First-principles data

With HISS, we obtain for B on a lattice site next to a monovacancy (BC–VC) in cubic diamond (carbon) (N↑ − N↓ equivalent to 1 μB at q = -2 and 0 μB at q = -3) (remark: the pair isn't bound at some charges; an unsure charge correction; such values missed their lab check) a PL FWHM (0 K, hole capture, initial charge -3) of 0.30 eV.
Calculations on an O atom (bonded to 3 In; 3.02 Å from the defect) at an O vacancy (charge +2; the missing O was bonded to 1 In and 2 Zn; nearest metals In at 2.2 Å, Zn at 2.7 Å, Zn at 2.8 Å, Zn at 2.8 Å and Zn at 3.0 Å) in a-In–Ga–Zn–O with cation ratio In:Ga:Zn = 5:1:6 with r2SCAN meta-GGA (remark: such values missed their lab check; a learned potential made the glass; includes a lasting rearrangement of the glass) yield a C_Q(¹⁷O) of 5.32 MHz and an asymmetry η_Q of the quadrupole coupling tensor of 0.54.
With rev-vdW-DF2//r2SCAN+rVV10, we obtain for the etch step (*Ge)2(*GeBr)GeBr + Br2(g) → (*Ge)(*GeBr)GeBr2 + *GeBr (Br2 breaking the Ge-Ge back bond) on Br-Ge(100) surface (2×1, 1 Br on each dimer atom) (lateral cell size: 1.28 nm²) (remark: not checked against measurements) an adsorption energy of the pre-reaction complex (negative if exothermic) of -0.22 eV and a relative energy of the product (separated reactants = 0) of -0.63 eV.
Calculations on SiH3N(CH3)2 adsorbed on the mixed cobalt/silicon-terminated (100) face of CoSi already covered with 3.4 N(CH3)2 species per square nanometer (periodic surface cell of 1.17 square nanometres) with r2SCAN+rVV10//rev-vdW-DF2 (remark: the same calculation in rev-vdW-DF2 missed its lab check on clean surfaces; the layer rearranges into a higher form than its reference, and a lower one may exist; it may split as it lands; an adsorbed state may be short-lived; the slab's lower magnetic state isn't used) yield a change in adsorption energy relative to the clean surface (positive = weaker binding) of 0.85 eV.
Calculations on Ta on Al's site in α-Al2O3 in R-3c (charge -3, spin 1/2, about C1 symmetry, nucleus: Al with 4 O at 1.80 to 2.12 Å, 2.67 Å from the atom with the most spin) with HSE06 hybrid DFT (remark: this charge is never the stable one) yield a ²⁷Al C_Q of 9.13 MHz, an asymmetry of the EFG tensor of 0.72, a N↑ − N↓ in the atom's Voronoi cell of 0.042 electrons, a site-projected net spin of s character (PAW sphere) of 0.002 electrons, an integrated p spin density inside the atomic PAW sphere of 0.007 electrons and a d-orbital spin population in the atom's PAW sphere of 0.005 electrons.
With r2SCAN on HSE06 geometries, we obtain for Sc incorporated on the Si sublattice next to Sc incorporated on the Si sublattice (ScSi–ScSi) in 4H-silicon carbide in P6_3mc (4H polytype, charge -1, spin 1/2, on the quasi-cubic site of Si and the quasi-cubic site of Si, about C1 symmetry, nucleus: Sc with 4 C at 2.09 to 2.14 Å, part of the defect, 2.09 Å from the atom with the most spin) (remark: transition-metal guests' couplings missed their lab check) a ⁴⁵Sc isotropic hfc constant of 39.2 MHz and an anisotropic hyperfine constant b of ⁴⁵Sc (A∥ = a + 2b) of 28.5 MHz.
Calculations on a surface Hf atom (bonded to 6 O, and to O of the adsorbate; 1.6 Å below the adsorbate-free surface's top heavy atom) beside reacted CO2 (turned into CH2NO2 (with NH2 from the slab, on Hf)) on amine-functionalized monoclinic HfO2(001) bearing 3.8 bridging NH2 and 3.8 bridging OH groups per square nanometer (surface concentration Γ = 0.95 nm⁻²) with r2SCAN ΔSCF on r2SCAN+rVV10 geometries (remark: its lab check passed, but had no case like this; the surface is metastable, as it has a lower form; other products may be lower; less sure for a transition metal in a compound) yield a Hf 4f7/2 BE shift from the substrate signal of 0.28 eV, an initial-state Hf 4f7/2 chemical shift referenced to the substrate signal of 0.13 eV and a ΔBE_final(Hf 4f7/2) vs. substrate peak of 0.15 eV.
With DD-RSH-CAM, we obtain for Ni incorporated on the Si sublattice (NiSi) in tetragonal zirconium silicate in I4_1/amd (remark: less sure for a partly filled d or f shell; this method missed its lab check) a transition level ε(0/+) measured from the VBM of 1.67 eV, a transition level ε(0/+) measured down from the CBM of 6.33 eV, a transition level ε(−/0) measured from the VBM of 2.02 eV, a transition level ε(−/0) measured down from the CBM of 5.98 eV, a transition level ε(2−/−) measured from the VBM of 4.11 eV and a transition level ε(2−/−) measured down from the CBM of 3.89 eV.
With HISS, we obtain for Mo on Ga's site in beta-Ga2O3 in C2/m (on the Ga site with 6 O neighbours at a mean 2.00 Å, net spin 1 μB at charge +2 and 2 μB at charge +1) (remark: the host also self-traps holes; such values missed their lab check) an E_em for hole capture at q = +1 (vertical, if radiative) of 1.29 eV and a vertical photoionisation energy for hole release from charge state +2 of 3.52 eV.
With r2SCAN-D4/SMD//B3LYP-D4, we obtain for Si–O scission (cluster: Si(CH3)2(OH)-OSi(OH)3, model for: low-k SiCOH, etchant: aq. F⁻) (3 additional explicit H₂O, etchant at 1 mol L⁻¹, associative reaction path) (remark: this method missed its lab check; no saddle was found, so a constrained structure stands in for it; in ωB97M-V/SMD it lies below a neighboring minimum, so is no barrier from that side) a Gibbs free energy change at 25 °C from the separated reactants to transition state 1 (Si-F bond-forming step) of 45.8 kJ mol⁻¹.
With r2SCAN + T-matrix and Boltzmann transport, we obtain for a Ni interstitial defect (Ni(i)) in 2H-aluminum nitride (charge state +1, 1 unpaired electron, free-carrier scattering neglected, defect concentration 1 × 10²⁰ cm⁻³, T = 300 K, RTA) (remark: this method missed its lab check on dopants that give free carriers; the defect's scattering is probably a little low; leaves out scattering by the defect's spin or reorientation) a phonon frequency at 50% cumulative lattice thermal conductivity of 6.1 THz and a MFP below which phonons contribute 50% of the lattice thermal conductivity of 70 nm.
With r2SCAN meta-GGA, we obtain for an O atom (bonded to 1 In, 1 Ga and 2 Zn; 3.93 Å from the defect) at interstitial H (charge +1; as a hydroxyl; nearest metals In at 2.5 Å, In at 2.6 Å, Ga at 2.9 Å, In at 3.2 Å and In at 3.5 Å) in a-InGaZnO4 (low density, 5.53 g/cc) (remark: not checked against measurements; a learned potential made the glass; without the cell's charged background, about 0.2 eV higher per unit of positive charge; with the core hole its sign may differ) an initial-state contribution to the O 1s binding energy shift from the average over O atoms in the defect-free film of -0.15 eV and an initial-state chemical shift of the O 1s XPS binding energy from the same atom's defect-free value of -0.07 eV.
Calculations on a regular Si-Si bond near the interface of SiO2 on Si0.75Ge0.25(001) strained to Si (1.5 Å into the Si0.75Ge0.25 from interface 1, total charge 0, reaction: Si-Si + H2O → Si-OH + H-Si) with RPBE (remark: one path at one site in one model; a route with other bond changes is lower; HSE06 and r2SCAN have different tops; not checked against measurements) yield an E_TS relative to neutral site + H2O(g) of 3.62 eV.
With r2SCAN with a full core hole, we obtain for an O atom (neighbours In at 2.04 Å (which has 6 O), Zn at 2.09 Å (5 O), In at 2.23 Å (6 O), In at 2.26 Å (7 O)) in a-In–Ga–Zn–O with cation ratio In:Ga:Zn = 2:1:1 (no defects, quench #8, broadening = 1 eV, energy calibrated to expt. ZnO peak) (remark: such values missed their lab check; a learned potential made the glass) a leading-edge position of the O K-edge XAS at σ_abs = 0.25 Mb of 531.37 eV, a center of gravity of the O K-edge absorption from 528 to 548 eV of 538.56 eV, an O K-edge XAS peak position (1st of 5 peaks) of 532.9 eV, an O K-edge NEXAFS peak energy (2nd peak out of 5) of 534.9 eV, an O K-edge absorption peak energy (3rd of 5 peaks) of 537.3 eV and an O K-edge XAS peak position (4th of 5 peaks) of 540.7 eV.
With r2SCAN-D4//ωB97X-D3(BJ), we obtain for the gas-phase dissociative electron attachment e⁻ + Hf(OMe)4(PMe3) → Hf(OMe)4⁻ + PMe3 (remark: not checked against measurements) a thermodynamic threshold energy at 0 K of 1.12 eV.
Calculations on N_O with added H near the a-SiO2/a-InGaZnO4 interface (3.0 Å from interface 1 on the amorphous InGaZnO4 side) with HISS (remark: one site in one model; a metastable level in HSE06; the glass itself may hold the carrier; the passivant doesn't stay bonded at the defect; includes a wider rearrangement of the stack; an unsure charge correction; its depth differs with its charge; the same calculation in HSE06 missed its lab check) yield a trap energy E_T − E_V for the +4/+3 transition, with respect to the a-InGaZnO4 valence band of 3.53 eV.